* NbP₂ (space group C2/m), +1% biaxial strain in the (001) plane: r2SCAN first-shell P bond distance (max.) 2.936 angstrom, perpendicular strain ε⊥ along the (001) normal -0.656 %
* Ga2AlNP2 (space group Imm2), at 8 GPa: r2SCAN first-shell P bond distance (max.) 2.279 angstrom, volume strain εV -6.101 %
* AlB₂P₂As (space group Imm2), +1% biaxial strain in the (100) plane: HSE06 first-shell P bond distance (max.) 2.058 angstrom, perpendicular strain ε⊥ along the (100) normal -0.352 %
* Al₆P₅As (space group C222): r2SCAN first-shell P bond distance (max.) 2.378 angstrom
* P (space group Amm2), +2% biaxial strain in the (001) plane: r2SCAN+D3(BJ) first-shell P bond distance (max.) 2.329 angstrom, perpendicular strain ε⊥ along the (001) normal -1.130 %